Crystal & Method & Electron barrier from SnSe2 into CdCl2 [eV] \\
\hline
vertical cadmium chloride/tin diselenide heterostructure of monolayers & r2SCAN+rVV10 with HSE06 band edges & 1.50 \\